Simulation summary

niobium(110) [Im-3m] on a nickel carbide (11-23) [R-3c] substrate, coincidence cell 3; r2SCAN+rVV10; work of separation W<sub>sep</sub> 5.05 J/m^2; minimum interfacial distance 2.09 Å; contact potential difference Φ(Nb) − Φ(Ni<sub>3</sub>C) -0.594 eV
bismuth oxybromide (001) [P4/nmm] on a lithium fluoride (100) [Fm-3m] substrate; r2SCAN+rVV10; work of separation W<sub>sep</sub> 0.224 J/m^2; minimum interfacial distance 2.98 Å; dipole-induced potential shift at the interface 0.325 eV
R-3m PtCoO2(0001) on Fm-3m Pt(111); r2SCAN+rVV10; work of separation W<sub>sep</sub> 5.24 J/m^2; minimum interfacial distance 2.78 Å; contact potential difference Φ(PtCoO<sub>2</sub>) − Φ(Pt) -0.460 eV
iridium(111) [Fm-3m] on a molybdenum disulfide (0001) [R3m] substrate; r2SCAN+rVV10 (remark: this method failed a lab check: work of separation); work of separation W<sub>sep</sub> 1.36 J/m^2
C2/m NbSb2(20-1) on R-3m Sb(0001); r2SCAN+rVV10; work of separation W<sub>sep</sub> 0.566 J/m^2; minimum interfacial distance 2.91 Å; contact potential difference Φ(NbSb<sub>2</sub>) − Φ(Sb) 0.539 eV
tin(101) [I4<sub>1</sub>/amd] on a molybdenum digermanide (100) [Pnma] substrate; r2SCAN+rVV10; work of separation W<sub>sep</sub> 2.12 J/m^2; minimum interfacial distance 2.74 Å; contact potential difference Φ(Sn) − Φ(MoGe<sub>2</sub>) -0.714 eV
Fm-3m PbS(100) on I-43m Ca4Al6O13(100); r2SCAN+rVV10; work of separation W<sub>sep</sub> 0.758 J/m^2; minimum interfacial distance 2.27 Å; dipole-induced potential shift at the interface 1.07 eV
RuAl<sub>2</sub>(001) [Fddd] on a mercuric fluoride (111) [Fm-3m] substrate; r2SCAN+rVV10; work of separation W<sub>sep</sub> 2.46 J/m^2; minimum interfacial distance 1.76 Å; dipole-induced potential shift at the interface -1.62 eV
magnesium aluminate (111) [Fd-3m] on an osmium diantimonide (010) [Pnnm] substrate; r2SCAN+rVV10; work of separation W<sub>sep</sub> 1.46 J/m^2; minimum interfacial distance 2.18 Å; dipole-induced potential shift at the interface -3.14 eV
scandium monosulfide (100) [Fm-3m] on a zirconia(111) [Fm-3m] substrate; r2SCAN+rVV10 (remark: this method failed a lab check: work of separation); work of separation W<sub>sep</sub> 0.718 J/m^2
aluminum(100) [Fm-3m] on a thorium oxyselenide (001) [P4/nmm] substrate; r2SCAN+rVV10 (remark: this method failed a lab check: work of separation); work of separation W<sub>sep</sub> 0.598 J/m^2
ScPt(110) [Pm-3m] on a barium triselenide (101) [P-42<sub>1</sub>m] substrate; r2SCAN+rVV10 (remark: this method failed a lab check: work of separation); work of separation W<sub>sep</sub> 2.24 J/m^2
Pmn21 Cu2ZnSiS4(110) on R-3m Bi2Te3(0001); r2SCAN+rVV10; work of separation W<sub>sep</sub> 0.261 J/m^2; minimum interfacial distance 2.88 Å; dipole-induced potential shift at the interface 0.422 eV
strontium sulfide (100) [Fm-3m] on a lead zirconate (001) [Pbam] substrate; r2SCAN+rVV10; work of separation W<sub>sep</sub> 1.74 J/m^2; minimum interfacial distance 2.61 Å; dipole-induced potential shift at the interface 0.269 eV
SrHg(110) [Pm-3m] on a MgAl<sub>2</sub>Se<sub>4</sub>(0001) [R-3m] substrate; r2SCAN+rVV10 (remark: this method failed a lab check: work of separation); work of separation W<sub>sep</sub> 0.393 J/m^2
P63mc InN(11-20) on I-42d CuGaSe2(101); r2SCAN+rVV10; work of separation W<sub>sep</sub> 1.12 J/m^2; minimum interfacial distance 1.90 Å; dipole-induced potential shift at the interface -0.450 eV